Computed values

With r2SCAN with HSE06 band edges, we obtain for scandium at the silicon position in beta-Si$_3$N$_4$ (remark: less sure for a partly filled d or f shell; a charge may not be stable; the carriers may be the host's own; the host's gap may be too narrow; this method missed its lab check) a (−1/−2) thermodynamic transition level above the valence band edge of 5.76 eV and a (−1/−2) thermodynamic transition level below the conduction band edge of 0.01 eV.
With r²SCAN, we obtain for an O atom (bonded to 2 In and 2 Zn; 3.50 Å from the defect) at an O vacancy (charge 0; the missing O was bonded to 2 In and 1 Zn; nearest metals In at 1.7 Å, Zn at 2.0 Å, In at 2.2 Å, In at 3.1 Å and Zn at 3.8 Å) in amorphous In-Zn oxide (In:Zn = 1:1) (remark: such values missed their lab check; a learned potential made the glass; the sign means little, as η is near 1) a ¹⁷O quadrupolar coupling constant C_Q of 1.63 MHz and an asymmetry η$_Q$ of the quadrupole coupling tensor of 0.92.
Calculations on gaseous Cu(acac)(CO) (name: (acetylacetonato)(carbonyl)copper) with binary-encounter-Bethe (BEB) theory on Hartree-Fock orbitals with an ωB97M-V threshold (remark: not checked against measurements; Hartree-Fock's electronic state may differ from DFT's) yield a total electron-impact ionization cross section at 10 eV of 0.322 Å², a total electron-impact ionization cross section at 12 eV of 0.781 Å², a total electron-impact ionization cross section at 15 eV of 1.76 Å², a total electron-impact ionization cross section at 20 eV of 4.68 Å², a total electron-impact ionization cross section at 30 eV of 10.1 Å² and a total electron-impact ionization cross section at 50 eV of 15.7 Å².
With scalar-relativistic MP2, we obtain for an isolated pair of neutral Ne and Rh atoms (lowest electronic state found, relative to the separate atoms) (remark: not checked against measurements) a potential energy of interaction with the atoms 0.6 Å apart of 486.0 eV, a potential energy of interaction with the atoms 0.7 Å apart of 282.8 eV, a potential energy of interaction with the atoms 0.8 Å apart of 173.2 eV, a potential energy of interaction with the atoms 1 Å apart of 70.37 eV, a potential energy of interaction with the atoms 1.1 Å apart of 44.85 eV and a potential energy of interaction with the atoms 1.2 Å apart of 28.42 eV.
With DFT-LDA, we obtain for rutile-structured TiO$_2$ with Ti-site Ge substitution (4 in 8 f.u.) (single-domain Cm phase at 0 K, one quasirandom cell, lattice parameters fixed at their stress-free values, ideal rutile frame with a ≤ b) (remark: the same calculation in r2SCAN+rVV10 missed its lab check; the cell is polar, so this may be a frozen ferroelectric's response; undoped rutile TiO2 comes out much too soft) a lowest principal value of the static dielectric constant κ of 35.9, a middle eigenvalue of the static dielectric tensor of 38.1 and a largest eigenvalue of the static dielectric tensor of 54.9.
With r2SCAN on r2SCAN+rVV10 geometries, we obtain for an O atom (bonded to Mo, and to Si of the surface) of intact adsorbed MoOCl4 on clean NiSi(010) (Pnma setting, b the shortest axis) (0.89 nm⁻² coverage) (remark: the thin slab distorts; the surface is metastable, as it has a lower form; at best metastable, as a reacted form is lower) a ground-state q$_{Bader}$(O) of -1.27 e, a QTAIM charge of O in the presence of the core hole, including the hole's charge of -0.84 e and a Bader electrons gained by the adsorbate upon core-hole creation (overestimates the charge transfer) of 0.77.
Calculations on the gas-phase reaction Al(dmap)Cl2 → AlHCl2 + CH3N(CH3)CH2C(CH3)O (dmap: 1-dimethylamino-2-propoxide) with transition-state theory on CCSD(T)//PBE0-D3(BJ) with Lindemann falloff (remark: the same calculation in ωB97M-V missed its lab check on main-group rates; the saddle lies below the separated products) yield a log10(k/s⁻¹) at 300 °C and 100 Pa N$_2$ of -10.2.
Calculations on barium-doped HfO$_2$ in the polar Pca2_1 phase, Ba on 3.12% of cation sites with compensating V_O on 1.56% of O sites (Hf$_{31}$BaO$_{63}$ SQS (one configuration), (111) film, in-plane strain -2% biaxial, single domain, long axis labelled 1, polarization axis labelled 3 with its sense taken from the fluorite parent) with r²SCAN (remark: not checked against measurements) yield a C$_{44}$ of 96 GPa, a C$_{55}$ of 95 GPa and a C$_{66}$ of 132 GPa.